{"compound": "tetragonal Mg2SnZr", "space_group": "P4/nmm", "method": "r2SCAN", "calculated density [g/cm³]": 4.64, "E_hull (compound itself excluded from the hull) [meV atom⁻¹]": 172, "atomization energy per atom [eV atom⁻¹]": 3.25, "DOS at the Fermi level [per eV per atom]": 0.49}
{"compound": "cubic Au3Lu3Sb4", "space_group": "I-43d", "method": "r2SCAN", "calculated density [g/cm³]": 11.34, "E_hull (compound itself excluded from the hull) [meV atom⁻¹]": -11, "atomization energy per atom [eV atom⁻¹]": 4.13}
{"compound": "calcium-ferrite-type CaCr2O4", "method": "r2SCAN", "calculated density [g/cm³]": 4.84, "E_hull (compound itself excluded from the hull) [meV atom⁻¹]": -67, "atomization energy per atom [eV atom⁻¹]": 5.64, "expt.": "density 4.87 g/cm³ (β)"}
{"compound": "cubic O6Sc3V", "space_group": "Ia-3", "method": "r2SCAN+U", "calculated density [g/cm³]": 4.06, "E_hull (compound itself excluded from the hull) [meV atom⁻¹]": 14}
{"compound": "orthorhombic LiMgO4V", "space_group": "Cmcm", "method": "r2SCAN+rVV10", "calculated density [g/cm³]": 3.27, "E_hull (compound itself excluded from the hull) [meV atom⁻¹]": -5, "atomization energy per atom [eV atom⁻¹]": 5.59}
{"compound": "B2 MgRh", "method": "r2SCAN", "calculated density [g/cm³]": 7.17, "E_hull (compound itself excluded from the hull) [meV atom⁻¹]": -42, "atomization energy per atom [eV atom⁻¹]": 4.04, "DOS at the Fermi level [per eV per atom]": 0.45}
{"compound": "rhombohedral CaMnTe2", "space_group": "R-3m", "method": "r2SCAN", "calculated density [g/cm³]": 5.07, "E_hull (compound itself excluded from the hull) [meV atom⁻¹]": 87, "atomization energy per atom [eV atom⁻¹]": 3.64}
{"compound": "orthorhombic CaN4Nd2Zr", "space_group": "Fmm2", "method": "r2SCAN", "calculated density [g/cm³]": 6.28, "E_hull (compound itself excluded from the hull) [meV atom⁻¹]": 63}
{"compound": "monoclinic yttrium oxytungstate", "method": "r2SCAN", "calculated density [g/cm³]": 6.79, "E_hull (compound itself excluded from the hull) [meV atom⁻¹]": -52, "atomization energy per atom [eV atom⁻¹]": 7.02, "expt.": "Y2WO6 (P21/m): density 6630 kg/m³"}
{"compound": "orthorhombic InLa3Te6", "space_group": "Pnnm", "method": "r2SCAN", "calculated density [g/cm³]": 6.39, "E_hull (compound itself excluded from the hull) [meV atom⁻¹]": 15, "atomization energy per atom [eV atom⁻¹]": 4.30}
{"compound": "triclinic Ag2CdGa2S8Zn3", "space_group": "P1", "method": "r2SCAN+rVV10", "calculated density [g/cm³]": 4.56, "E_hull (compound itself excluded from the hull) [meV atom⁻¹]": 8, "atomization energy per atom [eV atom⁻¹]": 3.48}
{"compound": "CrTiTe4", "space_group": "C2/m", "method": "r2SCAN", "calculated density [g/cm³]": 6.04, "E_hull (compound itself excluded from the hull) [meV atom⁻¹]": 16, "atomization energy per atom [eV atom⁻¹]": 3.47, "DOS at the Fermi level [per eV per atom]": 0.37}
{"compound": "tetragonal Al2MnSi", "space_group": "P42/mnm", "method": "r2SCAN", "calculated density [g/cm³]": 3.76, "E_hull (compound itself excluded from the hull) [meV atom⁻¹]": 88, "atomization energy per atom [eV atom⁻¹]": 3.93}
{"compound": "tetragonal SnTeTm2", "space_group": "I41/amd", "method": "r2SCAN+rVV10", "calculated density [g/cm³]": 8.56, "E_hull (compound itself excluded from the hull) [meV atom⁻¹]": -8, "DOS at the Fermi level [per eV per atom]": 0.14}
{"compound": "orthorhombic HgMg2Te3", "space_group": "Imm2", "method": "r2SCAN", "calculated density [g/cm³]": 5.10, "E_hull (compound itself excluded from the hull) [meV atom⁻¹]": 12, "atomization energy per atom [eV atom⁻¹]": 2.55}
{"compound": "CrCoSi", "space_group": "Pnma", "method": "r2SCAN", "calculated density [g/cm³]": 6.43, "E_hull (compound itself excluded from the hull) [meV atom⁻¹]": -62, "atomization energy per atom [eV atom⁻¹]": 4.68}
{"compound": "Cu2V2O7", "space_group": "P-1", "method": "r2SCAN+U", "calculated density [g/cm³]": 4.22, "E_hull (compound itself excluded from the hull) [meV atom⁻¹]": 6, "expt.": "Cu2V2O7 (β (ziesite), C2/c): density 3.86 g/cm³ (measured specific gravity, synthetic)"}
{"compound": "orthorhombic BaHo2O4", "space_group": "Pnma", "method": "r2SCAN", "calculated density [g/cm³]": 8.23, "E_hull (compound itself excluded from the hull) [meV atom⁻¹]": -3}
{"compound": "orthorhombic Ba2Bi3", "space_group": "Immm", "method": "r2SCAN+rVV10", "calculated density [g/cm³]": 7.76, "E_hull (compound itself excluded from the hull) [meV atom⁻¹]": -14, "atomization energy per atom [eV atom⁻¹]": 3.35, "DOS at the Fermi level [per eV per atom]": 0.45}
{"compound": "tetragonal La2OSb", "space_group": "P4/nmm", "method": "r2SCAN", "calculated density [g/cm³]": 6.64, "E_hull (compound itself excluded from the hull) [meV atom⁻¹]": 19, "atomization energy per atom [eV atom⁻¹]": 5.64, "DOS at the Fermi level [per eV per atom]": 0.53}
{"compound": "monoclinic SrTeO3 (strontium tellurite)", "space_group": "P21/c", "method": "r2SCAN", "calculated density [g/cm³]": 5.09, "E_hull (compound itself excluded from the hull) [meV atom⁻¹]": -11, "atomization energy per atom [eV atom⁻¹]": 4.62, "expt.": "SrTeO3 (phase not stated): density 4.82 g/cm³"}
{"compound": "rhombohedral Al3FeHf2", "space_group": "R-3m", "method": "r2SCAN", "calculated density [g/cm³]": 8.30, "E_hull (compound itself excluded from the hull) [meV atom⁻¹]": 7, "atomization energy per atom [eV atom⁻¹]": 5.15, "DOS at the Fermi level [per eV per atom]": 0.65}
{"compound": "orthorhombic Ca2InN", "space_group": "Cmcm", "method": "r2SCAN+rVV10", "calculated density [g/cm³]": 4.01, "E_hull (compound itself excluded from the hull) [meV atom⁻¹]": -10, "atomization energy per atom [eV atom⁻¹]": 3.84, "DOS at the Fermi level [per eV per atom]": 0.28, "expt.": "Ca2InN (orthorhombic): density 3.915 g/cm³ (single crystal, 160 K, X-ray density from lattice parameters)"}
{"compound": "tetragonal MgP4Si2Zn", "space_group": "I-4", "method": "r2SCAN+rVV10", "calculated density [g/cm³]": 2.83, "E_hull (compound itself excluded from the hull) [meV atom⁻¹]": 17, "atomization energy per atom [eV atom⁻¹]": 3.85}